Calculated properties

## amorphous Si3N4 with 4.3 NH2 and 4.3 NH per nm², HfCl4 adsorbed on a full inhibitor layer of acetic acid (bound by AcOH + NH2* → C2H3O2* + NH3; 4.3 per nm²), less one molecule per cell,, 1.16 nm² cell, gas at 10 Pa
transition-state theory on rev-vdW-DF2//r2SCAN+rVV10 results
remark: not checked against measurements; one patch of a glass that a learned potential made; the slab has a lower form; with estimated vibrations
log10(θ) at adsorption-desorption equilibrium for the intact molecule, 250 °C, reactions ignored: 0.0

## amorphous SiO2 with 4.1 OH per nm², bis(ethylcyclopentadienyl)ruthenium adsorbed on a full inhibitor layer of HCOOH (bound by HCOOH + OH* → CHO2* + H2O; 4.1 per nm²), 1.45 nm² cell, gas at 10 Pa
transition-state theory on optB88-vdW//r2SCAN+rVV10 results
remark: not checked against measurements; one patch of a glass that a learned potential made; the slab has a lower form; with estimated vibrations
log10(θ) at adsorption-desorption equilibrium for the intact molecule, 250 °C, reactions ignored: -5.0

## bare W(110), (cyclopentadienyl)tris(dimethylamido)hafnium adsorbed on a full inhibitor layer of butanoic acid (bound by nPrCOOH → C4H7O* + O* + ½ H2; 4.0 per nm²), less one molecule per cell,, 1.48 nm² cell, gas at 10 Pa
transition-state theory on r2SCAN+rVV10 results
remark: not checked against measurements; with estimated vibrations
log10(θ) at adsorption-desorption equilibrium for the intact molecule, 250 °C, reactions ignored: -2.0